Computed values

compound; symmetry; case; functional; remark; ⁶³Cu anisotropic hyperfine constant b (A∥ = a + 2b) [MHz]
alpha-quartz SiO2; P3221; Cu on Si's site, charge +1, spin 2, about C2 symmetry, nucleus: Cu with 4 O at 1.74 to 1.99 Å, part of the defect and with the most spin; r2SCAN on HSE06 geometries; "transition-metal guests' couplings missed their lab check; a lower, rearranged state exists; the orbital term is left out, and may be large"; 55.3